PBEsol predicts that NiZnAl in Imma, orthorhombic has a calculated band gap of 0.00 eV.